{"formula": "orthorhombic Ag5CaZn2", "sg": "Immm", "xc": "DFT-r2SCAN", "colour CIELAB (L*)": 93, "colour CIELAB (a*)": 0.00, "colour CIELAB (b*)": 4, "colour CIELAB (C*)": 4}
{"formula": "Ba2IrAuZn6", "sg": "Fm-3m", "xc": "DFT-r2SCAN", "colour CIELAB (L*)": 72, "colour CIELAB (a*)": 2, "colour CIELAB (b*)": -7, "colour CIELAB (C*)": 7}
{"formula": "rhombohedral N4Sc3Zr2", "sg": "R-3m", "xc": "DFT-r2SCAN", "colour CIELAB (L*)": 82, "colour CIELAB (a*)": -5, "colour CIELAB (b*)": 25, "colour CIELAB (C*)": 25}
{"formula": "orthorhombic B2MoW", "sg": "Amm2", "xc": "DFT-r2SCAN", "colour CIELAB (L*)": 81, "colour CIELAB (a*)": 4, "colour CIELAB (b*)": 4, "colour CIELAB (C*)": 5}
{"formula": "hexagonal Li2Pt", "sg": "P6/mmm", "xc": "DFT-r2SCAN", "colour CIELAB (L*)": 80, "colour CIELAB (a*)": -2, "colour CIELAB (b*)": -1, "colour CIELAB (C*)": 2}
{"formula": "tetragonal Ir2LaTaZr", "sg": "I-4m2", "xc": "DFT-r2SCAN", "colour CIELAB (L*)": 76, "colour CIELAB (a*)": -2, "colour CIELAB (b*)": 6, "colour CIELAB (C*)": 7}
{"formula": "orthorhombic BTaTi2", "sg": "Cmcm", "xc": "DFT-r2SCAN", "colour CIELAB (L*)": 80, "colour CIELAB (a*)": 0.00, "colour CIELAB (b*)": 6, "colour CIELAB (C*)": 6}
{"formula": "trigonal C3N3S2Zr8", "sg": "P-3m1", "xc": "DFT-r2SCAN", "colour CIELAB (L*)": 80, "colour CIELAB (a*)": -3, "colour CIELAB (b*)": 18, "colour CIELAB (C*)": 19}
{"formula": "tetragonal Cu2RhZr", "sg": "I4/mmm", "xc": "DFT-r2SCAN", "colour CIELAB (L*)": 78, "colour CIELAB (a*)": -2, "colour CIELAB (b*)": -3, "colour CIELAB (C*)": 4}
{"formula": "MnCoP", "sg": "Pnma", "xc": "DFT-r2SCAN", "colour CIELAB (L*)": 77, "colour CIELAB (a*)": -1, "colour CIELAB (b*)": -1, "colour CIELAB (C*)": 1}
{"formula": "orthorhombic Cu2Sc2Si3", "sg": "Cmcm", "xc": "DFT-r2SCAN", "colour CIELAB (L*)": 77, "colour CIELAB (a*)": 1, "colour CIELAB (b*)": 1, "colour CIELAB (C*)": 2}
{"formula": "hexagonal Ho2In", "sg": "P63/mmc", "xc": "DFT-r2SCAN", "colour CIELAB (L*)": 75, "colour CIELAB (a*)": 2, "colour CIELAB (b*)": 5, "colour CIELAB (C*)": 5}
{"formula": "orthorhombic Hf4O", "sg": "Fdd2", "xc": "DFT-r2SCAN", "colour CIELAB (L*)": 78, "colour CIELAB (a*)": 0.00, "colour CIELAB (b*)": 0.00, "colour CIELAB (C*)": 0.00}
{"formula": "SrYAuSi3", "sg": "Fmmm", "xc": "DFT-r2SCAN", "colour CIELAB (L*)": 73, "colour CIELAB (a*)": -3, "colour CIELAB (b*)": -2, "colour CIELAB (C*)": 3}
{"formula": "cubic Ga3GdRu", "sg": "Pm-3m", "xc": "DFT-r2SCAN", "colour CIELAB (L*)": 78, "colour CIELAB (a*)": -4, "colour CIELAB (b*)": 4, "colour CIELAB (C*)": 5}
{"formula": "hexagonal CoZn2Zr6", "sg": "P-62m", "xc": "DFT-r2SCAN", "colour CIELAB (L*)": 80, "colour CIELAB (a*)": 1, "colour CIELAB (b*)": 2, "colour CIELAB (C*)": 2}
{"formula": "tetragonal BiNi2Y5", "sg": "I4/mcm", "xc": "DFT-r2SCAN", "colour CIELAB (L*)": 75, "colour CIELAB (a*)": 3, "colour CIELAB (b*)": 7, "colour CIELAB (C*)": 8}
{"formula": "monoclinic Ba2GaMg2", "sg": "C2/c", "xc": "DFT-r2SCAN", "colour CIELAB (L*)": 79, "colour CIELAB (a*)": 0.00, "colour CIELAB (b*)": 0.00, "colour CIELAB (C*)": 0.00}
{"formula": "cubic AlBaNi", "sg": "P213", "xc": "DFT-r2SCAN", "colour CIELAB (L*)": 78, "colour CIELAB (a*)": -2, "colour CIELAB (b*)": 7, "colour CIELAB (C*)": 7}
{"formula": "cubic GeIrV6", "sg": "Pm-3", "xc": "DFT-r2SCAN", "colour CIELAB (L*)": 84, "colour CIELAB (a*)": -1, "colour CIELAB (b*)": 2, "colour CIELAB (C*)": 2}
{"formula": "orthorhombic SbSe4Y5", "sg": "Immm", "xc": "r2SCAN+rVV10", "colour CIELAB (L*)": 51, "colour CIELAB (a*)": 26, "colour CIELAB (b*)": 3, "colour CIELAB (C*)": 26}
{"formula": "La2Rh3Sn", "sg": "R-3m", "xc": "DFT-r2SCAN", "colour CIELAB (L*)": 77, "colour CIELAB (a*)": 3, "colour CIELAB (b*)": 2, "colour CIELAB (C*)": 4}
{"formula": "rhombohedral Ca2Ir3Np", "sg": "R-3m", "xc": "DFT-r2SCAN", "colour CIELAB (L*)": 77, "colour CIELAB (a*)": -2, "colour CIELAB (b*)": 0.00, "colour CIELAB (C*)": 2}
{"formula": "rhombohedral BaTe2Y", "sg": "R3m", "xc": "r2SCAN+rVV10", "colour CIELAB (L*)": 46, "colour CIELAB (a*)": -4, "colour CIELAB (b*)": -14, "colour CIELAB (C*)": 14}
{"formula": "orthorhombic Cu2PdSi", "sg": "Cmcm", "xc": "DFT-r2SCAN", "colour CIELAB (L*)": 82, "colour CIELAB (a*)": 1, "colour CIELAB (b*)": 8, "colour CIELAB (C*)": 8}
{"formula": "rhombohedral Ga2InRuSc4", "sg": "R-3m", "xc": "DFT-r2SCAN", "colour CIELAB (L*)": 74, "colour CIELAB (a*)": 1, "colour CIELAB (b*)": -4, "colour CIELAB (C*)": 4}
{"formula": "tetragonal CGaHfTi2", "sg": "P4/mmm", "xc": "DFT-r2SCAN", "colour CIELAB (L*)": 76, "colour CIELAB (a*)": -2, "colour CIELAB (b*)": -5, "colour CIELAB (C*)": 6}
{"formula": "inverse Heusler InMn2Ni", "xc": "DFT-r2SCAN", "colour CIELAB (L*)": 71, "colour CIELAB (a*)": 3, "colour CIELAB (b*)": -8, "colour CIELAB (C*)": 8}
{"formula": "LaCu13", "sg": "Fm-3c", "xc": "DFT-r2SCAN", "colour CIELAB (L*)": 81, "colour CIELAB (a*)": 5, "colour CIELAB (b*)": 0.00, "colour CIELAB (C*)": 5}
{"formula": "orthorhombic GeMoTi", "sg": "Pmmn", "xc": "DFT-r2SCAN", "colour CIELAB (L*)": 78, "colour CIELAB (a*)": 0.00, "colour CIELAB (b*)": 0.00, "colour CIELAB (C*)": 1}
{"formula": "trigonal IrSeTe", "sg": "P3m1", "xc": "r2SCAN+rVV10", "colour CIELAB (L*)": 68, "colour CIELAB (a*)": -2, "colour CIELAB (b*)": -6, "colour CIELAB (C*)": 7}
{"formula": "monoclinic O2SbSr2Te2", "sg": "C2/m", "xc": "r2SCAN+rVV10", "colour CIELAB (L*)": 58, "colour CIELAB (a*)": 6, "colour CIELAB (b*)": 2, "colour CIELAB (C*)": 7}